First-principles data

Formula  Case  Functional  Remark  Screening function at an interatomic distance of 1 Å  Screening function at an interatomic distance of 1.1 Å  Screening function at an interatomic distance of 1.2 Å  Screening function at an interatomic distance of 1.3 Å  Screening function at an interatomic distance of 1.4 Å  Screening function at an interatomic distance of 1.5 Å
isolated Zn⁰–Os⁰ atom pair  interaction energy as a fraction of the bare internuclear repulsion, lowest state identified  scalar-relativistic r2SCAN  not checked against measurements; lacks spin-orbit coupling, which matters here  0.00499  0.00342  0.00235  0.00163  0.00113  0.000765